First-principles data

perovskite-type RbNbO3 [Amm2] by r2SCAN meta-GGA -> electric field gradient Vzz at Rb 0.39 ×10²¹ V/m², Rb-site field-gradient asymmetry parameter 0.18, absolute value of the nuclear quadrupole coupling constant of rubidium 1.24 MHz, frequency of the uppermost Rb NQR line 0.625 MHz, electric field gradient Vzz at Nb -6.84 ×10²¹ V/m², Nb-site field-gradient asymmetry parameter 0.58
HoPtAs [P63/mmc] by r2SCAN meta-GGA -> bulk modulus K 126 GPa
Co9 La1 Sc2 [R-3m, rhombohedral] by r2SCAN meta-GGA -> dNN(Co–Co) 2.39 Å, distance between the nearest scandium and cobalt atoms 2.83 Å, distance between the nearest lanthanum and cobalt atoms 2.88 Å
Cu7 Ni2 Zn3 [I4/mmm, tetragonal] by r2SCAN meta-GGA -> ρλ figure of merit along the worst transport axis 9.13 ×10⁻¹⁶ Ω m²
I1 K1 O4 [I4_1/a, tetragonal] by r2SCAN meta-GGA -> electron band mass 0.77 m0
Ag2F5 [C2/m] by r2SCAN meta-GGA -> max. atomic-sphere spin moment ms 0.38 μB, total energy of the lowest non-AM ordering minus that of the lowest AM ordering -1.5 meV per magnetic atom
Al2 Pd8 Ti1 [Immm, orthorhombic] by r2SCAN meta-GGA -> ΔHf -0.7 eV atom⁻¹
cubic CaAuBi by r²SCAN+rVV10 -> 5d orbital population per Au atom (occupied states) 9.8, EF-referenced center of mass of the occupied Au 5d partial DOS -5.28 eV, 6s orbital population per Bi atom (occupied states) 1.9, EF-referenced center of mass of the occupied Bi 6s partial DOS -11.58 eV, 6p orbital population per Bi atom (occupied states) 4.2, EF-referenced center of mass of the occupied Bi 6p partial DOS -3.01 eV
Al4 Ge2 Mg3 [P-62m, hexagonal] by r2SCAN meta-GGA -> σ_abs/V for a small spherical nanoparticle in water at λ = 400–700 nm 8.0 μm²/μm³, σ_abs/V for a small spherical nanoparticle in water at λ = 700–1350 nm 3.5 μm²/μm³
Ba3SrRhO6 [R-3c] by r2SCAN meta-GGA -> absolute value of the nuclear quadrupole coupling constant of oxygen 6.20 MHz, frequency of the uppermost O NQR line 1.86 MHz
Y2Pd3PtSi4 [P-4m2] by r2SCAN meta-GGA -> ρλ figure of merit along the worst transport axis 20.8 ×10⁻¹⁶ Ω m²
Mg3In2Sn [Cmmm] by r2SCAN meta-GGA -> ρλ figure of merit along the worst transport axis 10.4 ×10⁻¹⁶ Ω m²